| compound | space group | system | functional | remark | result |
|---|---|---|---|---|---|
| excess K atom in non-crystalline Cu50Ta50 | - | seeded in the largest open-volume sites and relaxed, site-averaged | RPBE on r2SCAN geometries | not checked against measurements; a learned potential made the glass | solution energy (against bulk K) 4.29 eV; solution energy at the easiest hop's saddle (against bulk K) 5.62 eV |
| excess Co atom in non-crystalline Sc2O3 | - | q = -1, midgap Fermi level, mean over the most stable site in each supercell | r2SCAN+rVV10 on r2SCAN geometries | not checked against measurements; a learned potential made the glass | solution energy (against bulk Co) 3.80 eV; solution energy (against a free Co atom) -1.09 eV |
| an extra Ni atom in amorphous Zr2Al2O7 | - | charge +3, Fermi level at mid-gap, mean over cells' lowest sites | PBEsol on r2SCAN geometries | not checked against measurements; a learned potential made the glass | solution energy (against bulk Ni) 2.80 eV; solution energy (against a free Ni atom) -2.66 eV |
| GeSe2 (amorphous) | - | one He atom, lowest-energy solute site in one amorphous cell, centred 3.54 Å from the nearest atom of the solute-free host, minimum solute–host separation r(He–Se) = 3.54 Å | rev-vdW-DF2 on r2SCAN+rVV10 geometries | not checked against measurements; a learned potential made the glass | solution energy (from the free gas, negative if bound) -0.05 eV |
| zirconium disilicide (ZrSi2) | Cmcm | Ar_i, ground-state site, source gas: Ar | r2SCAN+rVV10 on rescaled r2SCAN geometries | not checked against measurements | solution energy (without zero-point energy) 8.08 eV; solution energy (with zero-point energy from r2SCAN) 8.12 eV |
| vanadium aluminium carbide (V2AlC) | P63/mmc | Sb_V | RPBE on r2SCAN geometries | not checked against measurements | solution energy (against bulk Sb and bulk V) 5.17 eV |
| IrAl | Pm-3m | Si_Ir | r²SCAN | not checked against measurements; the ideal crystal is unstable in this method | solution energy (against bulk Si and bulk Ir) 3.52 eV |
| TiSi2O6 (amorphous) | - | one NO molecule, lowest-energy solute site in one amorphous cell, centred 2.93 Å from the nearest atom of the solute-free host, minimum solute–host separation r(N–Ti) = 2.46 Å | r2SCAN on r2SCAN+rVV10 geometries | not checked against measurements; a learned potential made the glass; the search can miss sites where the gas takes an electron or reacts | solution energy (from the free gas, negative if bound) -0.34 eV |
| Ta2AlC | P63/mmc | Sn_Al | optB86b-vdW on r2SCAN geometries | not checked against measurements | solution energy (against bulk Sn and bulk Al) 0.60 eV |
| titanium monosilicide (TiSi) | Pnma | Ga_i | RPBE on r2SCAN geometries | not checked against measurements; it pushes an atom of Si off its site | solution energy (against bulk Ga) 3.96 eV |
| Nb4N3 | I4/mmm | Pd_N, most stable of the symmetry-inequivalent sites, chemical-potential limits from the pure elements or the onset of spontaneous vacancies, other compounds neglected | PBEsol on r2SCAN geometries | not checked against measurements | solution energy (Nb-rich, Pd from bulk Pd) 4.22 eV; solution energy (N-rich, Pd from bulk Pd) 6.94 eV |
| molybdenum monophosphide (MoP) | P-6m2 | Au_Mo | RPBE on r2SCAN geometries | not checked against measurements | solution energy (against bulk Au and bulk Mo) 3.46 eV |